Simulation summary

r2SCAN+rVV10 gives SrCr4Se8 [R-3m] (calculated at 300 K) (remark: metallic, and in good metals electrons carry most of the heat; the lattice part leaves out scattering by electrons, so may be too high) a phononic part of the thermal conductivity of 2.6 W/m·K, an isotopically pure κph of 2.6 W/m·K, a polycrystalline lattice thermal conductivity (100 nm grain size) of 1.8 W/m·K, a phonon thermal diffusivity Dph of 1.6 mm²/s, a CV of 1.58 MJ/(m³ K) and a heat-capacity-weighted anharmonic phonon linewidth as a percentage of frequency of 1.8. r²SCAN gives Zn2Sn3O8 [C2/m] (at 600 K) a phononic part of the thermal conductivity of 8.4 W/m·K, an isotopically pure κph of 8.5 W/m·K, a polycrystalline lattice thermal conductivity (100 nm grain size) of 4.9 W/m·K, a phonon thermal diffusivity Dph of 2.7 mm²/s, a CV of 3.11 MJ/(m³ K) and a heat-capacity-weighted anharmonic phonon linewidth as a percentage of frequency of 2.8. r2SCAN+U predicts that ZnMnF6 [R-3] (calculated at 600 K) has a phononic part of the thermal conductivity of 2.7 W/m·K, an isotopically pure κph of 2.7 W/m·K, a polycrystalline lattice thermal conductivity (100 nm grain size) of 2.4 W/m·K, a phonon thermal diffusivity Dph of 0.82 mm²/s, a CV of 3.34 MJ/(m³ K) and a heat-capacity-weighted anharmonic phonon linewidth as a percentage of frequency of 6.7. r2SCAN+U predicts that FeTaO4 [Pbcn] (calculated at 300 K) has a phononic part of the thermal conductivity for heat flow along the crystallographic a axis of 5.7 W/m·K, a κ_lat (b axis) of 6.3 W/m·K and a phonon thermal conductivity parallel to c of 6.9 W/m·K. r²SCAN predicts that β-MoO3 [P21/c] (at 600 K) has a phononic part of the thermal conductivity of 3.1 W/m·K, an isotopically pure κph of 3.1 W/m·K, a polycrystalline lattice thermal conductivity (100 nm grain size) of 2.9 W/m·K, a phonon thermal diffusivity Dph of 1.1 mm²/s, a CV of 2.74 MJ/(m³ K) and a heat-capacity-weighted anharmonic phonon linewidth as a percentage of frequency of 5.3. r2SCAN+rVV10 gives Ca2PI [R-3m] (calculated at 300 K) a phononic part of the thermal conductivity for heat flow along the crystallographic a axis of 3.5 W/m·K, a κ_lat (b axis) of 3.5 W/m·K and a phonon thermal conductivity parallel to c of 2.0 W/m·K. r²SCAN gives CaPdSeO6 [P312] (calculated at 600 K) a phononic part of the thermal conductivity for heat flow along the crystallographic a axis of 9.3 W/m·K, a κ_lat (b axis) of 9.3 W/m·K and a phonon thermal conductivity parallel to c of 3.0 W/m·K. r2SCAN+U gives CoSn2O5 [Cmcm] (calculated at 600 K) a phononic part of the thermal conductivity of 3.6 W/m·K, an isotopically pure κph of 3.6 W/m·K, a polycrystalline lattice thermal conductivity (100 nm grain size) of 2.7 W/m·K, a phonon thermal diffusivity Dph of 1.2 mm²/s, a CV of 2.94 MJ/(m³ K) and a heat-capacity-weighted anharmonic phonon linewidth as a percentage of frequency of 6.2.